At the r2SCAN on HSE06 geometries level, the B–Te complex (B_{Si}–Te_{Si}) in c-silicon (charge 0, spin 1/2, about Cs symmetry, nucleus: Te with 1 B at 2.40 Å and 3 Si at 2.64 to 2.66 Å, part of the defect, 2.66 Å from the atom with the most spin) (remark: the cell is far too small for this state; sensitive to the k-mesh; the isotropic part lacks core polarization; in a test radical the isotropic part was over 25% off the all-electron value) shows a Fermi contact hyperfine coupling of ¹²⁵Te of -2828 MHz and an anisotropic ¹²⁵Te hyperfine constant b (A∥ = a + 2b) of -6.71 MHz.